Computed values

r²SCAN+rVV10 run on B1 Ge1 O5 Sc1 (space group P2₁/c) finished: V/N = 9.6 Å^3/atom
r²SCAN+U run on Ga2 Mg1 O5 Zn1 (space group P1), no spin finished: V/N = 10.9 Å^3/atom
DFT-PBEsol run on Nb2VN3 (space group P-3m1) finished: V/N = 9.9 Å^3/atom
DFT-r2SCAN run on La3 Mo1 O6 (space group P1) finished: V/N = 16.8 Å^3/atom